Simulation summary

Crystal & Space group & Case & Method & avg. 1NN radial relaxation around the defect (+ outward, − inward) [Å] & Maximum atomic displacement in the host lattice [Å] \\
\hline
Mo$_{6}$IrPt & Pm-3, #200 & neutral Ir$_\text{Pt}$, 32 atoms/cell & r²SCAN & -0.010 & 0.010 \\
La$_{2}$Co$_{3}$PtAs$_{4}$ & P-4m2, #115 & neutral V$_\text{As}$ (site 3 of 3), 30 atoms/cell & r²SCAN & -0.151 & 0.314 \\
ordered AlP$_{0.375}$As$_{0.5}$Sb$_{0.125}$ & Pm, #6 & neutral V$_\text{Sb}$, 64 atoms/cell & r²SCAN & -0.329 & 0.593 \\
BaLaPt$_{8}$B$_{2}$ & P6/mmm, #191 & neutral V$_\text{Pt}$ (6-fold site), 36 atoms/cell & r²SCAN & 0.015 & 0.131 \\
ordered Hf$_{0.5}$Zr$_{0.5}$AuGe$_{2}$ & P4mm, #99 & neutral V$_\text{Hf}$, 32 atoms/cell & r²SCAN & -0.058 & 0.082 \\
TiVInC & P-3m1, #164 & neutral v$_\text{Ti}$, 32 atoms/cell & r²SCAN & 0.087 & 0.087 \\
Mg$_{2}$Ni$_{3}$In & P6$_{3}$/mmc, #194 & neutral V$_\text{Ni}$, 36 atoms/cell & r²SCAN & 0.026 & 0.240 \\
TiNbCo5Al & P4/mmm & neutral Nb vacancy, 32-atom cell & r²SCAN & -0.064 & 0.071 \\
ordered Bi$_{2}$S$_{1.5}$Te$_{1.5}$ & Cm, #8 & neutral S$_\text{Te}$ (site 2 of 3), 30 atoms/cell & r2SCAN+D3(BJ) & -0.077 & 0.077 \\
SrAg$_{2}$Te$_{2}$ & I4/mmm, #139 & neutral V$_\text{Te}$, 25 atoms/cell & r²SCAN & -0.312 & 0.805 \\
Ti$_{3}$NbGe$_{5}$Si$_{3}$ & P2, #3 & neutral V$_\text{Ti}$ (next to 5 Ge, 2 Nb, 5 Si and 2 Ti), 36 atoms/cell & r²SCAN & -0.024 & 0.178 \\
TaNbW2 & Fm-3m & neutral Ta vacancy, 32-atom cell & r²SCAN & -0.066 & 0.066 \\
FrNiBr3 & P63/mmc & neutral Ni-on-Br antisite, 30-atom cell & r²SCAN & 0.154 & 0.163 \\
InBi$_{3}$Te$_{4}$ & I4/mmm, #139 & neutral V$_\text{Te}$ (next to 4 Bi and 2 In), 40 atoms/cell & r²SCAN & -0.745 & 1.087 \\
Ag$_{2}$Zn$_{3}$Al$_{2}$ & C2/m, #12 & neutral V$_\text{Zn}$ (next to 4 Ag, 3 Al and 5 Zn), 28 atoms/cell & r²SCAN & -0.030 & 0.108 \\
MgZrPdAg & F-43m, #216 & neutral Ag$_\text{Zr}$, 32 atoms/cell & r²SCAN & 0.022 & 0.104 \\
NbPd$_{6}$Cu & P4/mmm, #123 & neutral Cu$_\text{Pd}$ (next to 4 Cu and 8 Pd), 32 atoms/cell & r²SCAN & -0.020 & 0.035 \\
In$_{2}$Ga$_{5}$P$_{2}$As$_{5}$ & Imm2, #44 & neutral V$_\text{In}$ (next to 4 As), 28 atoms/cell & r²SCAN & -0.206 & 0.216 \\
CuInSiSe$_{4}$ & I-4, #82 & neutral Cu$_\text{In}$, 35 atoms/cell & r²SCAN & -0.203 & 0.227 \\
In$_{3}$Ga$_{4}$P$_{3}$As$_{4}$ & R3m, #160 & neutral In$_\text{Ga}$ (site 4 of 4), 42 atoms/cell & r²SCAN & 0.133 & 0.143 \\
ordered In$_{0.625}$Al$_{0.375}$As & Cm, #8 & neutral V$_\text{In}$ (site 2 of 5), 32 atoms/cell & r²SCAN & -0.178 & 0.362 \\
Nb$_{3}$N$_{2}$ & R-3c, #167 & neutral V$_\text{N}$, 40 atoms/cell & r²SCAN & -0.006 & 0.101 \\
RuCo$_{7}$Si$_{8}$ & R3, #146 & neutral V$_\text{Co}$ (site 2 of 3), 32 atoms/cell & r²SCAN & -0.033 & 0.097 \\
MnAu$_{3}$ & Fmmm, #69 & neutral V$_\text{Au}$ (site 2 of 3), 32 atoms/cell & PBEsol & -0.058 & 0.083 \\
CuO & P42/mmc & neutral Cu vacancy, under +1.5% of biaxial strain in the (001) plane, 32-atom cell & PBEsol & 0.215 & 0.224 \\
Fe$_{2}$Co$_{2}$PtNi & P3m1, #156 & neutral Ni$_\text{Co}$ (11-fold site), 36 atoms/cell & r²SCAN & -0.014 & 0.156 \\
Y$_{3}$Pt$_{2}$AgIn$_{3}$ & P31m, #157 & neutral V$_\text{In}$, 27 atoms/cell & r²SCAN & -0.632 & 2.394 \\
ordered Sc$_{0.5}$In$_{0.5}$N & Pmmm, #47 & neutral V$_\text{In}$ (site 1 of 2), 24 atoms/cell & r²SCAN & 0.125 & 0.155 \\
MgYAu$_{4}$Al$_{2}$ & R-3m, #166 & neutral V$_\text{Mg}$, 32 atoms/cell & r²SCAN & -0.167 & 0.219 \\
SrNiSi & P4/nmm & neutral Sr vacancy, 24-atom cell & r²SCAN & -0.005 & 0.030 \\
La$_{2}$Cu$_{3}$Ga$_{4}$Al & P-4m2, #115 & neutral La$_\text{Ga}$ (site 1 of 3), 30 atoms/cell & r²SCAN & 0.249 & 0.253 \\
In7AlSb8 & P1 & neutral Sb vacancy (site 4 of 8), 32-atom cell & r²SCAN & -0.225 & 1.119 \\